Computed values

DD-RSH-CAM predicts that Bi replacing Cd in cubic CdS in F-43m (remark: a further charge may be stable) has a most positive stable charge state of 2 e and a lowest thermodynamically stable charge state of 0.00 e.
HSE06 hybrid DFT gives Mo replacing Zn in tetragonal ordered Mg0.5Zn0.5Se in P-4m2 (ordered alloy) a most positive stable charge state of 2 e and a lowest thermodynamically stable charge state of -1 e.
DD-RSH-CAM predicts that Rh replacing Hf in ordered Hf0.5Zr0.5O2 in Cmmm (remark: a further charge may be stable) has a most positive stable charge state of 3 e and a lowest thermodynamically stable charge state of -5 e.
HSE06 hybrid DFT gives As replacing Al in cubic ordered Ga0.75Al0.25P in P-43m (ordered alloy) a most positive stable charge state of 2 e.
HSE06 hybrid DFT gives Cl replacing Sb in tetragonal ordered AlSb0.5As0.5 in P-4m2 (ordered alloy) (remark: a further charge may be stable) a most positive stable charge state of 2 e and a lowest thermodynamically stable charge state of 0.00 e.
HSE06 hybrid DFT gives Ni replacing Zn in cubic ordered Mg0.25Zn0.75Se in P-43m (ordered alloy) (remark: this method missed its lab check) a most positive stable charge state of 0.00 e and a lowest thermodynamically stable charge state of -1 e.
DD-RSH-CAM gives the Li interstitial in monoclinic Al7BN8 in Cm (ordered alloy) (remark: a lower state may be missing; the carriers may be the host's own; a further charge may be stable; this method missed its lab check) a most positive stable charge state of 1 e and a lowest thermodynamically stable charge state of 0.00 e.
r²SCAN with HSE06 band edges predicts that the W interstitial in cubic ordered ZnSe0.25S0.75 in P-43m (ordered alloy) (remark: a lower state may be missing) has a most positive stable charge state of 3 e and a lowest thermodynamically stable charge state of -1 e.